DFT results

crystal	space group	system	method	remark	result
Sr2Mg6Zn3(10-10)	P-62m	d_slab = 14.7 Å	HSE12s	doubtful: it includes the strain energy of another functional's geometry	surface energy γ 0.64 J/m^2
TiTa2NbC4	P4/mmm	(110) surface, 4.4 Å film	r²SCAN+SOC	-	DOS near E_F (about ±0.2 eV) 0.381 states/eV per atom
PbSnS2	C2/m	-	r2SCAN	-	minimum distance between any two atoms 2.878 Å
PdZrAs2(100)	P4/nmm	d_slab = 13.5 Å	HSE06	-	DOS near E_F (about ±0.2 eV) 0.397 states/eV per atom
CaIr4Si2	P42/mnm	neutral missing iridium atom, cell size N_atoms = 28	OFR2	-	DOS near E_F (about ±0.4 eV) 0.613 states/eV per atom
SrScAs	I4/mmm	-	HSE06	-	DOS near E_F (about ±0.2 eV) 0.803 states/eV per atom
Hf2WSi2(100)	P4/mbm	d_slab = 9.9 Å	MS-PBEl	-	DOS near E_F (about ±0.2 eV) 0.686 states/eV per atom
CaPb4S5	I4/m	neutral calcium-on-lead antisite defect, supercell size: 40 atoms, reference: pure elements	LDA	-	ΔE_f -3.42 eV
PtAu(100)	P4/nmm	d_slab = 11.2 Å	WC	doubtful: it includes the strain energy of another functional's geometry	surface energy γ 1.97 J/m^2
Sr3Ni	P6322	-	r²SCAN+rVV10	doubtful: the average over energy may be far from the value at the Fermi level itself, and can even change the other way	DOS near E_F (about ±0.4 eV) 0.660 states/eV per atom
Zr3Ir4	R-3	substitutional platinum impurity at the iridium site (14-fold site), substituted fraction x = 1/16	LDA	doubtful: it includes the strain energy of another functional's geometry	energy of substitution -0.60 eV
Mn2CoAl	F-43m	substitutional silicon impurity at the cobalt site, substituted fraction x = 1/8	PBEsol	doubtful	energy of substitution 0.69 eV